Compound  Case  Theory  Remark  Result
isolated neutral Ar–Pd atom pair  lowest electronic state found, relative to the separated-atom limit  scalar-relativistic PBE0  not checked against measurements  interaction energy at a separation of 2 Å 0.897 eV; interaction energy at a separation of 2.2 Å 0.199 eV; interaction energy at a separation of 2.4 Å -0.016 eV
the gas-phase ion-pair formation e⁻ + IrCp(cod) → IrCp⁻ + cod⁺ + e⁻  cod: 1,5-cyclooctadiene  PBE0-D3(BJ)//ωB97X-D3(BJ)  not checked against measurements  thermodynamic threshold energy at 0 K 12.55 eV
adsorbed Mo(CH3C(O)CC(CH3)O) on Mo(110)  -  rev-vdW-DF2  -  shortest Mo(adsorbate)–Mo(surface) bond length 2.36 angstrom; shortest C–Mo bond length between adsorbate and surface 2.23 angstrom; shortest O–Mo bond length between adsorbate and surface 2.11 angstrom; r_max(C–C), adsorbate-internal bonds 1.51 angstrom; length of the Mo–O bond in the adsorbed state 2.02 angstrom; r_max(C–O), adsorbate-internal bonds 1.41 angstrom
gas-phase dissociation i-C3F7I → CF3CFI + CF3  parent molecule: heptafluoro-2-iodopropane  B2GP-PLYP-D3(BJ)//ωB97X-D3(BJ)  not checked against measurements  D_0 3.62 eV
amorphous 3:2:1 indium-gallium-zinc oxide  In atom (neighbours O at 2.09, 2.13, 2.15, 2.18 and 2.19 Å; nearest metal In at 3.24 Å; 2.34 Å from the defect) at an O vacancy (charge +1; the missing O was bonded to 3 In; nearest metals In at 2.1 Å, In at 2.2 Å, In at 2.3 Å, Ga at 3.0 Å and Ga at 3.4 Å)  LAK on r2SCAN geometries  not checked against measurements; a learned potential made the glass; it may ionize in a larger cell; the isotropic part lacks core polarization; this form is never the stable one in HSE06  ¹¹⁵In Fermi contact hyperfine coupling 122 MHz; weakest principal hyperfine coupling to the indium-115 nucleus 111 MHz; ¹¹⁵In HFCC (intermediate-magnitude principal component) 114 MHz; largest-magnitude eigenvalue of the In-115 hyperfine matrix 141 MHz
clean Si(111)-2×2 with adatoms  reaction H2O(g) → OH* + H* (dissociative adsorption; OH goes to the Si adatom and H to the Si rest atom) at an adatom and the nearest rest atom (bare Si and bare Si), 1.54 nm² cell  r2SCAN+rVV10  its k-points omit Γ, so the gap may be too wide  E_HOMO − E_vac of the slab before the reaction step -5.13 eV; lowest unoccupied orbital energy of the unreacted slab on the vacuum scale -4.34 eV
amorphous In-Ga mixed oxide with a molar In-to-Ga ratio of 3:1  O atom (bonded to 3 In and 1 Ga; 3.08 Å from the defect) at an O vacancy (charge 0; the missing O was bonded to 1 In and 2 Ga; nearest metals Ga at 1.5 Å, In at 1.9 Å, Ga at 2.4 Å, Ga at 2.7 Å and Ga at 3.5 Å)  LAK on r2SCAN geometries  such values missed their lab check; a learned potential made the glass  ¹⁷O QCC (C_Q) 2.44 MHz
hydrogen-free a-SiOC containing 9 at.% carbon (Si42C10O64 cell)  reaction Si-C + HF → Si-F + H-C of one molecule with one Si-C bond, avg. over 3 typical bond sites  PBE0-D3(BJ) on r2SCAN+rVV10 geometries  the same calculation in r2SCAN+rVV10 missed its lab check on reaction energies; the glass is a bond-switching model  product-state energy with the free molecule plus empty glass as the zero of energy (negative = more stable) 0.00 eV